At the DFT-PBEsol level, wurtzite ZnS with Cd on 4.17% of the cation sites (stress-free, one quasi-random Zn46Cd2S48 cell) (remark: not checked against measurements) shows a squared thickness-mode coupling factor k_t² of 0.3 %.
According to PBEsol on HSE06 geometries, a gold dopant on an aluminum site in corundum (aluminum oxide) (charge +1, spin 1/2, about C1 symmetry, nucleus: O with 3 Al at 1.86 to 2.00 Å and 1 Au at 1.97 Å, 1.97 Å from the atom with the most spin) has a ¹⁷O hyperfine coupling (A_xx + A_yy + A_zz)/3 of -10.4 MHz, an anisotropic part b of the ¹⁷O hyperfine interaction (A∥ = a_iso + 2b) of -4.91 MHz, a ¹⁷O nuclear quadrupole coupling e²Qq/h of -7.34 MHz and a spin-up minus spin-down electron count in the atom's Voronoi cell of 0.026 electrons.
According to LAK on r²SCAN geometries, P-4m2 Si3Ge with 1.9×10²⁰ Te atoms/cm³ occupying 0.521% of the Si positions (ordered alloy host, neutral dopants in a periodic supercell, site with 2 Si and 2 Ge neighbors, lattice fixed at undoped r2SCAN values, C_2v site, without spin-orbit coupling) (remark: not checked against measurements; another form is close in energy, and other methods may prefer it) has a band velocity at the Fermi surface normalized to the undoped band's (corrected for the dopant array's band folding) of 0.92, an unfolded-band spectral weight at k_F of 75 %, a relative Te weight in the band's Fermi-surface states of 5.4 % and a wavefunction weight of the undoped band on the replaced atom at k_F of 0.4 %.
According to TASK, interstitial H near the interface of HfO2 on Ga-terminated GaAs(001) (0.7 Å into the amorphous HfO2 from interface 2, the lower cation-terminated (001) face of GaAs against HfO2, bonded to 1 O at charge +1, bonded to 1 O at charge -1) (remark: one site in one model; the H stays a proton, with its electrons on the stack's own atoms; the same calculation in HSE06 missed its lab check) has a thermodynamic charge-state transition energy (+1/-1) from the valence band top of GaAs of 1.45 eV.
At the LC-ωPBE-D3(BJ)/SMD//B3LYP-D4 level, the cleavage of the Si–H bond in the silicon cluster model Si(SiH3)3–H by HF in aqueous solution (no extra explicit waters, [etchant] = 1 mol/L, direct path with no adduct formed) (remark: this method missed its lab check; the change with temperature is unreliable) shows a log10 of the per-bond transition state theory rate in s⁻¹ at 80 °C in 1 M etchant of -14.5.
At the DFT-HSE06 level, an O vacancy with added Cl near the interface of SiO2 on Si3N4 (0.2 Å into the amorphous Si3N4 from interface 1) (remark: one site in one model; the defect moves or rebonds away from this site; this method missed its lab check) shows a defect level (+1/-1) above E_V of a-Si3N4 of 2.00 eV.
At the DFT-PBEsol level, the band of the skeletal bend at N bonded to two C, Ge and Hf (mixed with the skeletal bend at Ge bonded to three Ge and N; rock of CH3 bonded to C; the highest in wavenumber of 3 such; one mode per cell) at the reacting site after the step Hf(NEtMe)4 → Hf(NEtMe)3* + NEtMe* on p(2×2) buckled-dimer reconstruction of clean Ge(100) (cell covering 1.3 square nanometres) (remark: another conformer than in r2SCAN+rVV10; the product may have lower forms) shows a harmonic frequency of 540 1/cm.
At the DFT-HSE06 level, the complex formed by substitutional oxygen and substitutional oxygen in cubic carbon (Fd-3m, cubic) (charge +1, spin 1/2, about Cs symmetry, nucleus: C with 4 C at 1.53 to 1.55 Å, 2.34 Å from the atom with the most spin) shows a smallest-magnitude principal component of the carbon-13 HFC tensor of 27.3 MHz, an intermediate-magnitude principal value of the ¹³C hyperfine tensor of 27.9 MHz, an A(¹³C) principal value (largest in magnitude) of 37.5 MHz and a core polarisation term of the ¹³C isotropic HFCC of -2.57 MHz.
According to ωB97M-V//ωB97X-D3(BJ), gaseous MnCp(CO)2(N2) (name: dicarbonyl(cyclopentadienyl)(dinitrogen)manganese) (remark: not checked against measurements; the double hybrid and the other functionals disagree) has an adiabatic ionization energy of 6.91 eV and an adiabatic EA (anion relaxes to weakly associated fragments) of 0.48 eV.
At the r²SCAN+rVV10 level, (001)-oriented tetragonal P4mm BaTiO3 sandwiched between SrO-terminated SrRuO3(001) (bottom) and Pd(001) (top), with the electrodes shorted (film of 17 cation planes, TiO2-terminated on both sides, cubic SrRuO3 perovskite and fcc palladium adopting the film's in-plane lattice, abrupt single-domain model, polarized away from the top interface, planes counted from the interface P points away from) (remark: not checked against measurements) shows an out-of-plane polar offset Δz(cation–anion) at cation plane 1 of 0.09 Å, an out-of-plane polar offset Δz(cation–anion) at cation plane 2 of 0.09 Å, an out-of-plane polar offset Δz(cation–anion) at cation plane 3 of 0.13 Å, an out-of-plane polar offset Δz(cation–anion) at cation plane 4 of 0.11 Å, an out-of-plane polar offset Δz(cation–anion) at cation plane 5 of 0.13 Å and an out-of-plane polar offset Δz(cation–anion) at cation plane 6 of 0.11 Å.
According to DD-PBE0 on HSE06 geometries, the complex formed by substitutional aluminum and substitutional tellurium in silicon (charge 0, spin 1/2, about C3v symmetry, nucleus: Si with 3 Si at 2.34 Å and 1 Te at 2.62 Å, with the most spin, mean of 3 alike) (remark: the cell is far too small for this state; the isotropic part lacks core polarization) has an isotropic hyperfine constant a(²⁹Si) of -9.11 MHz and an anisotropic HF interaction constant b for ²⁹Si (defined by A∥ = a + 2b) of -8.30 MHz.
According to DFT-r2SCAN, an O atom (bonded to 3 Ga; 2.72 Å from the defect) at interstitial H (charge -1; as a hydroxyl; nearest metals Ga at 2.4 Å, Ga at 2.4 Å, Ga at 2.5 Å, Ga at 2.7 Å and In at 2.9 Å) in amorphous In-Ga oxide (In:Ga = 1:2) (remark: not checked against measurements; a learned potential made the glass; metals trap two of the electrons, and in HSE06 such forms are almost never as stable as charge +1; includes a lasting rearrangement of the glass; without the cell's charged background, about 0.2 eV higher per unit of positive charge; with the core hole its sign may differ) has an initial-state chemical shift of the O 1s binding energy from its mean in the defect-free film of 0.88 eV and an initial-state O 1s core-level binding energy shift relative to the same atom in the defect-free structure of 0.07 eV.
At the LDA on r²SCAN+rVV10 geometries level, a shorted capacitor of wurtzite Al0.67Sc0.33N (0001) between Mo(110) electrodes (8 cation planes thick, ordered alloy with zigzag chains of the rarer cation, bcc Mo strained to fit the film, abrupt single-domain model, with Nb in place of the metal of the electrode's first plane at its top interface) (remark: not checked against measurements) shows an interface-averaged electron Schottky barrier in the up-polarized state minus that in the down-polarized state of 0.10 eV and an energy difference between polarization states (up minus down) of 0.39 J/m².
At the DFT-r2SCAN level, an O atom (bonded to 2 Ga and 1 Zn; to 2 Ga and 2 Zn without the defect; 1.90 Å from the defect) at an O vacancy holding two H (charge +2; as one H on metal and a hydroxyl; the missing O was bonded to 1 In, 1 Ga and 1 Zn; nearest metals Ga at 2.1 Å, Zn at 2.2 Å, In at 2.7 Å, Ga at 2.8 Å and Zn at 3.1 Å) in a-InGaZnO (In:Ga:Zn = 1:4:1) (remark: not checked against measurements; a learned potential made the glass; without the cell's charged background, about 0.2 eV higher per unit of positive charge; with the core hole its sign may differ) shows an initial-state chemical shift of the O 1s binding energy from its mean in the defect-free film of 0.41 eV and an initial-state O 1s core-level binding energy shift relative to the same atom in the defect-free structure of 0.07 eV.
According to DD-r²SCAN, a magnesium dopant on a scandium site in cubic scandia (Sc site, CN = 6 (O), d_avg = 2.12 Å, M = 1 μB (q = 0), 0 μB (q = -1), metastable at q = 0) (remark: the same atoms are lower as another defect) has a generalized coordinate change ΔQ, charge states 0/-1 of 2.19 amu^½ Å and a max. atomic displacement, 0/-1 of 0.22 Å.
At the rev-vdW-DF2 level, an antiparallel bilayer of CdI2-type ZnCl2 on PtS2 sliding from AbC AcB to AbC BaC stacking (stacking listed bottom to top, anions in uppercase, layers strained to a common in-plane lattice constant) (remark: not checked against measurements; this method probably binds layers somewhat too strongly) shows an interlayer adhesion energy in AbC AcB stacking of 15.01 meV/Å^2, an activation energy for interlayer sliding from AbC AcB stacking of 12.67 meV per unit cell, a sliding energy barrier per unit area, starting from AbC AcB stacking of 1.162 meV/Å^2 and an activation energy for interlayer sliding from AbC BaC stacking of 12.09 meV per unit cell.